Ti_Mo in Mo(111) (site depth 0.7 Å) | RPBE on rescaled rev-vdW-DF2 geometries (remark: the same calculation in rev-vdW-DF2 missed its lab check on pure metals) | Ti_Mo defect formation energy with chemical potentials from solid Ti and solid Mo: -0.39 eV | seg. energy (ref. like site at depth 5.2 Å, negative favors this site): 0.13 eV
substitutional Rh on the Ti site 1.0 Å below the Si-terminated C49-TiSi2(021) surface, cell axes ordered a < c < b | BEEF-vdW on rescaled rev-vdW-DF2 geometries (remark: the same calculation in rev-vdW-DF2 missed its lab check on pure metals; the real surface would probably be partly covered by its own adatoms) | Rh_Ti defect formation energy with chemical potentials from solid Rh and solid Ti: 0.30 eV | seg. energy (ref. like site at depth 4.5 Å, negative favors this site): -1.38 eV
I_Al in RuAl(110) (Al/Ru-terminated, site depth 4.2 Å) | BEEF-vdW on rescaled rev-vdW-DF2 geometries (remark: the same calculation in rev-vdW-DF2 missed its lab check on pure metals) | reaction energy for substituting I for Al, consuming HI(g) and yielding ½ H2(g) and Al(s): 3.36 eV
Pd in place of one Al atom in the top plane of the Al-terminated Al3Ta(110) surface | rev-vdW-DF2 (remark: this method missed its lab check on pure metals) | Pd_Al defect formation energy with chemical potentials from solid Pd and solid Al: -0.30 eV | seg. energy (ref. like site at depth 5.3 Å, negative favors this site): 0.00 eV
Hf at one Si site 2.7 Å deep in the Si-terminated hexagonal MoSi2(10-11) slab | r2SCAN+rVV10 on rescaled rev-vdW-DF2 geometries (remark: the same calculation in rev-vdW-DF2 missed its lab check on pure metals) | Hf_Si defect formation energy with chemical potentials from solid Hf and solid Si: 0.96 eV | seg. energy (ref. like site at depth 4.5 Å, negative favors this site): -0.46 eV
Ge-for-Ti substitution in amorphous TiSi, sample mean, one value per site | r²SCAN (remark: not checked against measurements; a learned potential made the glass) | substitutional defect formation energy (bulk Ge and bulk Ti reservoirs): 1.67 eV